Formula	Symmetry	System	experiment	Functional	Remark	Result
PuOCl	P4/nmm	-	-	HSE06	doubtful	calculated E_g 1.46 eV
Pd2CuAl3	No. 123	-	-	r2SCAN	-	volume per atom 13.8 Å^3/atom
(110)-oriented ordered ZrIn0.5Al0.5 surface	No. 47	10.0 Å thick film	-	AM05	-	workfunction 3.82 eV
Mg3N2	P63/mmc	-	Mg3N2 (anti-bixbyite, Ia-3): band gap = 2.8 eV	HSE06	-	calculated E_g 2.53 eV
CaC12	P6/mmm	sheet, 3 layers	-	HSE12s	-	workfunction 3.50 eV
(10-10)-oriented Cs2InBiI6 surface	No. 148	10.2 Å thick film	-	PBEsol	-	calculated direct gap E_g,dir 0.951 eV
Bi2O2Te	I4/mmm	Sb substituting for Bi, 5.56% Sb	-	HSE06	-	calculated maximum bandgap in the neighbourhood of the Fermi energy 0.590 eV; calculated E_gap (HOMO-LUMO) 0.590 eV
(010)-oriented BaPtBi3 surface	No. 31	19.6 Å thick film	-	vdW-DF-C09	-	workfunction 2.95 eV
SrPo (strontium polonide)	No. 225	Se_Po, 1 of 16 replaced	-	HSE06	-	calculated maximum bandgap in the neighbourhood of the Fermi energy 2.261 eV; calculated E_gap (HOMO-LUMO) 2.261 eV
SrIrSi	No. 129	-	-	r2SCAN	-	DOS within ~0.4 eV of E_F 0.452 states/eV per atom
NbTi5C6	No. 164	Mg_Ti (site 1 of 3), 1 of 20 replaced	-	vdW-DF	doubtful: it includes the strain energy of another functional's geometry	substitutional energy 3.95 eV
Pd4AuSn	C2/m	(010) surface, 7.9 Å film	-	r2SCAN	-	mean distance to the closest neighbouring atom 2.747 Å; distance between the top and bottom atomic planes of the slab 5.839 Å; smallest interatomic separation 2.701 Å
(0001)-oriented Co3Ni surface	No. 194	7.9 Å thick film	-	PET-OMat-S (machine-learned potential)	-	surface energy σ 2.13 J m-2
MgLa2Pt3Zn4	C222	Hg substituting for Zn (site 1 of 3), 1 in 12	-	HSE06	-	DOS within ~0.4 eV of E_F 0.426 states/eV per atom
CdHg3ZnS5	No. 8	V_Hg× (site 3 of 3), periodic cell with 30 atoms	-	r2SCAN	-	mean radial shift ⟨Δr⟩ of the defect's first neighbours (negative if inward) -0.157 Å; largest host-atom relaxation distance 0.190 Å
LaPdMnGe2	No. 119	V_Pd×, 25-atom host supercell, chemical potentials taken from the elemental phases	-	PET-OMat-S (machine-learned potential)	-	formation energy 1.91 eV
Li2PdI6	-	Na_Li in a sheet, 1 of 8 replaced	-	r2SCAN	-	E_vac − E_VBM 6.48 eV
(110)-oriented Zn3Al surface	No. 123	9.8 Å thick film	-	mBEEF	doubtful: it includes the strain energy of another functional's geometry	surface energy σ 1.09 J m-2
(001)-oriented ordered Cs0.2Rb0.8Br surface	No. 139	17.3 Å thick film	-	HISS+SOC	-	calculated direct gap E_g,dir 5.620 eV
HMnOCl	No. 36	V_O×, periodic cell with 32 atoms	-	BEEF-vdW	-	calculated maximum bandgap in the neighbourhood of the Fermi energy 1.860 eV; calculated E_gap (HOMO-LUMO) 1.860 eV
Ti2MoMn3	No. 123	-	-	PBEsol	-	a-axis length 2.943 Å; lattice parameter c 8.834 Å; density 7.739 g/cm3; mean distance to the closest neighbouring atom 2.533 Å; smallest interatomic separation 2.532 Å
Mg2Pb3S5	No. 12	V_Pb× (site 2 of 2), 40-atom host supercell, chemical potentials taken from the elemental phases	-	LAK	doubtful: it includes the strain energy of another functional's geometry	formation energy 2.16 eV
NiCu2Al	Cm	-	-	HSE06	-	DOS within ~0.4 eV of E_F 0.286 states/eV per atom
(100)-oriented Mg2Ru2Sn surface	No. 127	9.9 Å thick film	-	SG4	-	workfunction 3.81 eV
TaNi5	No. 65	-	-	PET-OMat-S (machine-learned potential)	without LO-TO splitting	highest optical phonon frequency at Γ 265 cm^-1
Nb2Se9	C2/c	neutral Se vacancy (site 5 of 5), 44-atom cell, Se-rich	-	PET-OMAD-S+D3(BJ) (machine-learned potential)	-	formation energy 0.84 eV
Nb2WS6	No. 12	-	-	LDA	doubtful: it includes the strain energy of another functional's geometry	ΔE_f -1.12 eV/atom
Sc3CAs	No. 63	La_Sc (14-fold site), 5.56% La doping	-	HSEsol	-	DOS within ~0.4 eV of E_F 0.528 states/eV per atom
Mo2Pt4Ni3	No. 12	-	-	HISS+SOC	-	DOS within ~0.4 eV of E_F 0.376 states/eV per atom
(010)-oriented ordered Bi2S2.5Se0.5 surface	No. 12	8.1 Å thick film	-	LDA	-	E_vac − E_VBM 5.56 eV
(010)-oriented MgMnBi2S4Cl2 surface	No. 12	5.7 Å thick film	-	r2SCAN+rVV10	not the ground state	electron affinity 4.37 eV
PbSn2Se2Te	No. 156	-	-	PBEsol	-	isotropic shear modulus μ (Hill approximation) 30.57 GPa; modulus of elasticity (Hill average) 76.51 GPa; second-order elastic constant C11 91.16 GPa; second-order elastic constant C12 25.00 GPa; second-order elastic constant C13 39.19 GPa; second-order elastic constant C33 72.60 GPa